## Pd16AgAu in C2/m, no. 12
PET-MAD-S 1.6 (machine-learned potential) results
speed of sound (shear waves, polycrystal): 1.780 km/s
Debye temperature from elastic wave velocities: 241.6 K

## Mg6SSe5 in C2/m, no. 12
GGA-PBEsol results
speed of sound (shear waves, polycrystal): 3.374 km/s
Debye temperature from elastic wave velocities: 411.2 K

## Ca4AgPd3Zn2 in C2
PET-OMat-S (machine-learned potential) results
speed of sound (shear waves, polycrystal): 2.035 km/s
Debye temperature from elastic wave velocities: 240.5 K

## AgRh3NiPt4 in Fmm2
PET-OMat-S (machine-learned potential) results
speed of sound (shear waves, polycrystal): 2.210 km/s
Debye temperature from elastic wave velocities: 300.4 K

## CoNiCu2 in C2/m, no. 12
EAM (force field) results
speed of sound (shear waves, polycrystal): 2.674 km/s
Debye temperature from elastic wave velocities: 394.0 K

## Ta2NbSi2 in P4/mbm, no. 127
GGA-PBEsol results
speed of sound (shear waves, polycrystal): 3.324 km/s
Debye temperature from elastic wave velocities: 441.2 K

## TaNbP4 in P-1
MACE-MPA-0 (machine-learned potential) results
speed of sound (shear waves, polycrystal): 3.333 km/s
Debye temperature from elastic wave velocities: 440.0 K

## Ni2CuAg5Al2 in Pm
EAM (force field) results
speed of sound (shear waves, polycrystal): 2.066 km/s
Debye temperature from elastic wave velocities: 277.9 K